Simulation summary

When Zr2CoNiGe2 (Pmc2_1) (superlattice with a 1 + 1 repeat) is calculated with DFT (r2SCAN), the average bond length from Ni to its 4 closest atoms is 2.450 Å.